{"formula": "manganese monoselenide (MnSe)", "sg": "R3̄m", "case": "neutral Mn monovacancy (7-fold site), cell size N_atoms = 24", "xc": "HSE06", "remark": "not the ground state; doubtful: the result may owe much to the strain of another method's geometry", "electronic density of states near the Fermi level (within about 0.4 eV) [states/eV per atom]": 0.244, "spin polarisation in the vicinity of the Fermi level [%]": 97.32}
{"formula": "PtMn₂Ge", "sg": "P4/mmm", "case": "Zn substituting for Ge, 1 in every 8 substituted", "xc": "PBEsol+DMFT", "largest lasting magnetic moment of any d shell in the paramagnetic regime [μB]": 3.483, "largest instantaneous d-shell magnetic moment [μB]": 3.651}